Calculated properties

Compound	Case	Theory	Remark	Calculated mean energy of the second-lowest impurity band in the gap relative to the VBM [eV]	Calculated second-lowest in-gap impurity band bottom above the VBM [eV]	Calculated maximum energy of the second-lowest defect band in the gap above the VBM [eV]	Occupation of the second-lowest in-gap impurity band [%]	Localisation on Ti of the next-to-lowest impurity band in the gap [%]	Ti-neighbor weight of the next-to-lowest impurity band in the gap [%]
4H-SiC (space group P6₃mc) with 1.56% of the C atoms replaced by Ti (7.6×10²⁰ cm⁻³)	periodic array of neutral dopants, site beside 4 Si (quasi-cubic), at the undoped r2SCAN lattice, site symmetry m, no spin-orbit coupling	r2SCAN meta-GGA	not checked against measurements	1.75	1.64	1.82	100	48	23